Computed values

Within HSE06 + transition-state theory with r²SCAN prefactors, H at an interstitial site in amorphous In-Ga oxide (In:Ga = 3:1 at. ratio) (S4 (180-atom structural model)) (remark: a learned potential made the glass; the activation energy is too high, to judge by measurements) is found to have an activation energy of the defect's diffusivity (charge +1, 100 to 400 °C) of 0.96 eV and a log10 of the diffusivity's Arrhenius prefactor in cm²/s (charge +1, 100 to 400 °C) of -2.2.
Within r²SCAN, an O atom (bonded to 1 In, 1 Ga and 1 Zn; 1.93 Å from the defect) at interstitial H (charge -1; as a hydroxyl; nearest metals Zn at 2.3 Å, In at 2.5 Å, Ga at 2.6 Å, In at 2.8 Å and In at 3.4 Å) in amorphous In-Ga-Zn oxide (In:Ga:Zn = 3:2:1) (remark: such values missed their lab check; a learned potential made the glass; it may ionize in a larger cell; metals trap two of the electrons, and in HSE06 such forms are almost never as stable as charge +1) is found to have a quadrupole coupling C_Q of ¹⁷O of 4.60 MHz and a field-gradient asymmetry η of 0.26.
Within rev-vdW-DF2, the SiH3* adlayer on HfSi(210) (Si termination, b < c < a) (in-plane cell area 1.07 nm²) (remark: not checked against measurements) is found to have a mean formation energy per adsorbate (6.5 per nm², against SiH4(g) and H2(g)) of -0.69 eV and a mean formation energy per adsorbate (8.4 per nm², against SiH4(g) and H2(g)) of -0.36 eV.
Within HSE06, the (Cl_C + H_i) complex in 4H-SiC (4H polytype, q = -1, S = 1/2, hexagonal C site, near-C1 symmetry) is found to have a net spin on all the C atoms of 0.32 electrons, a net spin on all the Cl atoms of 0.02 electrons, a net spin on all the H atoms of 0.00 electrons and a net spin on all the Si atoms of 0.67 electrons.
Within harmonic transition-state theory on rev-vdW-DF2, CNH2* → CNH* + H* on the Al-terminated Al3Ta(110) surface (remark: this method missed its lab check on barriers) is found to have a log10 of the forward rate constant in s⁻¹ (200 °C) of 2.8, a log10 of the forward rate constant in s⁻¹ (300 °C) of 4.7 and a log10 of the forward rate constant in s⁻¹ (400 °C) of 6.0.
Li_ad on free-standing ML 2H-MoS2 was studied in dielectric-dependent range-separated hybrid r²SCAN (remark: depends on the cell's size; a carrier spreads over the cell; such values missed their lab check), where its transition level above valence band (+1/0) equals 2.02 eV, its transition level below conduction band (+1/0) equals 0.73 eV and its transition level relative to the vacuum level (+1/0) equals -4.64 eV.
Within DD-PBE0 on HSE06 geometries, P_N in AlN (charge +3, spin 1/2, about C1 symmetry, nucleus: P with 1 N at 1.78 Å and 4 Al at 2.22 to 2.51 Å, part of the defect and with the most spin) (remark: a lower, rearranged state exists; the isotropic part lacks core polarization) is found to have an isotropic ³¹P hyperfine coupling a of 56.1 MHz and an axial ³¹P hyperfine coupling b (A∥ = a + 2b) of 214 MHz.
Within rev-vdW-DF2, a single Br dopant replacing a host atom 4.1 Å under the Cu(111) surface is found to have a height of Br above the clean surface's top atoms of -4.11 Å, a displacement of Br from the lattice site of 0.03 Å, a distance from Br to the nearest Cu of 2.61 Å, a Bader charge of Br of -0.38 e and a largest displacement of a host atom of 0.19 Å.